Computed values

* tetragonal Si4CGe3 in P-4m2, No. 115, neutral Ge monovacancy (site 1 of 2), supercell of 64 atoms: LAK DOS near E_F (about ±0.4 eV) 0.043 states/eV per atom
* trigonal Pd3Ti2Te8Se2 in P3m1, No. 156, Zr dopant on a Ti site (next to 3 Se and 3 Te), substitution level 1/6: rVV10 DOS near E_F (about ±0.4 eV) 0.643 states/eV per atom
* cubic FeCo2Si in Fm-3m, No. 225, Li dopant on a Co site, substitution level 1/16: DFT-HSE06 DOS near E_F (about ±0.4 eV) 0.132 states/eV per atom, spin polarization ratio near the Fermi energy 75.56 %, total magnetization of the cell 46 μ_B, maximum spin magnetic moment on a single atom 3.315 μ_B
* monoclinic Ti3C2N in C2/m, No. 12: DFT-HSE06 DOS near E_F (about ±0.4 eV) 0.199 states/eV per atom
* ε-iron carbide: DFT-HSE06 DOS near E_F (about ±0.4 eV) 0.363 states/eV per atom, spin polarization ratio near the Fermi energy -63.88 %, maximum spin magnetic moment on a single atom 2.776 μ_B
* Ta3Ge2 in P4/mbm: r²SCAN+D3(BJ)-ATM DOS near E_F (about ±0.4 eV) 0.463 states/eV per atom
* Zr3Ta3Al2C4 in P3m1, Sn substituting for Al (next to 6 Al, 3 Ta and 3 Zr), 1 in 6: r²SCAN+SOC DOS near E_F (about ±0.4 eV) 0.293 states/eV per atom
* monoclinic NbRb2Br2I4 in C2/m, No. 12, Te dopant on an I site (3-fold site), substitution level 1/16: DFT-r2SCAN DOS near E_F (about ±0.4 eV) 0.643 states/eV per atom
* trigonal Zn2LaBaSi2 in P-3m1, No. 164: r²SCAN+SOC DOS near E_F (about ±0.4 eV) 0.471 states/eV per atom
* Ta6Ga5 in P63/mmc, Al substituting for Ga (next to 8 Ta), 1 in 20: DFT-PBEsol DOS near E_F (about ±0.4 eV) 0.440 states/eV per atom
* SnGe3 in R3m, neutral Sn-on-Ge antisite (site 6 of 6), 32-atom cell: DFT-r2SCAN DOS near E_F (about ±0.4 eV) 0.062 states/eV per atom
* tetragonal Pd4Ti4ZrHf3 in I4mm, No. 107: DFT-r2SCAN DOS near E_F (about ±0.4 eV) 0.691 states/eV per atom, excess enthalpy over a mechanical mixture of P4/mmm ZrTiPd and P4/mmm HfTiPd 0.299 meV per atom
* orthorhombic AlGaPdRu in Pmmm, No. 47, Cd dopant on a Ga site, substitution level 1/8: DFT-HSE06 DOS near E_F (about ±0.4 eV) 0.162 states/eV per atom
* tetragonal Al2Mg6Sr in P4/mmm, No. 123, neutral Sr-on-Mg antisite (site 1 of 3), supercell of 72 atoms: DFT-PBEsol DOS near E_F (about ±0.4 eV) 0.462 states/eV per atom
* tetragonal Zr5BN4 in I4/m, No. 87: DFT (LDA) DOS near E_F (about ±0.4 eV) 0.287 states/eV per atom
* Sc3Bi2Se in C2/m, neutral Bi vacancy (site 3 of 3), 36-atom cell: DFT-PBEsol DOS near E_F (about ±0.4 eV) 0.525 states/eV per atom
* tetragonal Al2NiPt in I-4m2, No. 119: MS2 DOS near E_F (about ±0.4 eV) 0.263 states/eV per atom
* orthorhombic LaSrSi3 in Cmcm, No. 63: DFT-HSE06 DOS near E_F (about ±0.4 eV) 0.443 states/eV per atom
* CoNiAl6 in P-6m2, Zn substituting for Al (next to 3 Ni), 16.7% Zn: TPSS DOS near E_F (about ±0.4 eV) 0.218 states/eV per atom
* cubic Cu3TiS4 in P-43m, No. 215: DFT-HSE06 DOS near E_F (about ±0.4 eV) 0.625 states/eV per atom
* hexagonal IrLu6Te2 in P-62m, No. 189: DFT-HSE06 DOS near E_F (about ±0.4 eV) 0.665 states/eV per atom, frequency of the highest optical mode at Γ in the computed cell 135.1 1/cm
* tetragonal NbTaSi2P2 in P4mm, No. 99: DFT-HSE06 DOS near E_F (about ±0.4 eV) 0.182 states/eV per atom
* tetragonal Zn2ScGe in P4/mmm, No. 123: SOGGA DOS near E_F (about ±0.4 eV) 0.308 states/eV per atom
* monoclinic W3Ta2C5 in Cm, No. 8, vanadium dopant on a W site (site 2 of 2), substitution level 1/9: DFT-PBEsol DOS near E_F (about ±0.4 eV) 0.548 states/eV per atom
* rhombohedral ordered InP0.25Sb0.75 in R3m, No. 160, neutral Sb monovacancy (site 2 of 3), supercell of 32 atoms: DFT-r2SCAN DOS near E_F (about ±0.4 eV) 0.132 states/eV per atom
* Mg2TiRh4In in P4/mmm, neutral Rh vacancy, 32-atom cell: DFT-r2SCAN DOS near E_F (about ±0.4 eV) 0.287 states/eV per atom
* tetragonal Sn3Ag12Mg in P4/mmm, No. 123, neutral Ag monovacancy (site 1 of 5), supercell of 32 atoms: DFT-r2SCAN DOS near E_F (about ±0.4 eV) 0.317 states/eV per atom
* trigonal Ti2HfCr3N6 in P3m1, No. 156, neutral N monovacancy (site 2 of 6), supercell of 48 atoms: r²SCAN+rVV10 DOS near E_F (about ±0.4 eV) 0.308 states/eV per atom, spin polarization ratio near the Fermi energy 1.77 %, total magnetization of the cell 30.98 μ_B, maximum spin magnetic moment on a single atom 2.555 μ_B
* Co3Ga2Ge2 in C2/m: HISS DOS near E_F (about ±0.4 eV) 0.269 states/eV per atom
* monoclinic CdKCs2F6 in C2/m, No. 12: DFT-PBEsol DOS near E_F (about ±0.4 eV) 0.564 states/eV per atom
* SrLaCoH6 in F-43m, neutral La interstitial, 36-atom cell: HSEsol DOS near E_F (about ±0.4 eV) 0.057 states/eV per atom, spin polarization ratio near the Fermi energy 79.55 %, maximum spin magnetic moment on a single atom 1.515 μ_B
* hexagonal CuSc4C2Sb in P-6m2, No. 187, neutral Sb-on-Cu antisite, supercell of 32 atoms: DFT-HSE06 DOS near E_F (about ±0.4 eV) 0.357 states/eV per atom